| Crystal | Symmetry | Case | Functional | Result |
|---|---|---|---|---|
| InGa2AlO6 | C2/c | - | r2SCAN+rVV10 | volume 11 Å³ per atom |
| Sr$_{2}$C$_{3}$ | #220 | - | r²SCAN | mean surface energy of the equilibrium shape 0.63 J/m²; flatness of the equilibrium shape 1; elongation of the equilibrium shape 1; sphericity of the equilibrium shape 0.98; formation energy of a 5 nm particle -0.007 eV per atom |
| Ti$_{18}$Al$_{5}$Ge$_{7}$N$_{9}$ | #8 | - | r²SCAN | net magnetic moment 0.0 μB per atom |
| Ba$_{2}$SrMgTa$_{2}$O$_{9}$ | #156 | - | r²SCAN | shear modulus 92 GPa; Young's modulus 228 GPa |
| Ba3V2O8 | R-3m | - | HSE | formation energy -3.0 eV per atom |
| Co$_{3}$BeSi$_{2}$ | #65 | - | r²SCAN | volume 10 Å³ per atom |
| AcLaN2 | Cm | (10-1) slab | r2SCAN+rVV10 | semilocal ionisation energy 2.43 eV; semilocal electron affinity 1.56 eV |
| MgAlSbTe | #29 | - | r2SCAN+rVV10 | density 3.99 g/cm³; energy above competing phases 52 meV/atom; cohesive energy 3.30 eV/atom |
| WMo2C2O2 | R-3m | (11-20) surface | r²SCAN | surface energy 3.2 J/m² |
| CsPt2Zn3 | Cmcm | (100) surface | RPBE | adsorption energy of H by RPBE -0.12 eV |
| Li$_{60}$AgNb$_{11}$O$_{58}$(O$_{2}$) | #6 | - | r²SCAN | volume 10 Å³ per atom |
| NbTcOsAl | #216 | - | r²SCAN | density 11.34 g/cm³; energy above competing phases 17 meV/atom; cohesive energy 6.60 eV/atom; states at Fermi level 0.75 per eV per atom |